r²SCAN predicts that V$_{3}$Mn$_{2}$Al in P4mm has a magnetic moment at the Al site of -0.07 μ_B. r²SCAN gives Pd5Pt2Au in C2/m a magnetic moment at the Pt site of 0.20 μ_B and a magnetic moment at the Au site of 0.04 μ_B.